Computed values

A Ti_Si-Ga_Si pair in 4H-silicon carbide (4H polytype, charge 0, spin 1/2, on the hexagonal site of Si and the quasi-cubic site of Si, about Cs symmetry, nucleus: C with 4 Si at 1.89 to 1.90 Å, 3.0 Å from the atom with the most spin, mean of 2 alike) was studied in DFT-HSE06 (remark: probably depends on the cell's size), where its A_iso(¹³C) equals 7.71 MHz, its dipolar part of the ¹³C hyperfine interaction, (A∥ − A_iso)/2 equals 9.44 MHz, its local spin population from Voronoi analysis equals 0.084 electrons, its integrated s spin density inside the atomic PAW sphere equals 0.003 electrons and its net p-electron spin within the atom's projector augmented-wave sphere equals 0.052 electrons.

The point defect Zr_C in cubic diamond (carbon) (charge +1, spin 1/2, about Cs symmetry, nucleus: C with 4 C at 1.48 to 1.57 Å, 3.28 Å from the atom with the most spin, mean of 2 alike) was studied in PBEsol on HSE06 geometries, where its A_iso(¹³C) equals 11.8 MHz, its dipolar part of the ¹³C hyperfine interaction, (A∥ − A_iso)/2 equals 0.70 MHz and its local spin population from Voronoi analysis equals 0.006 electrons.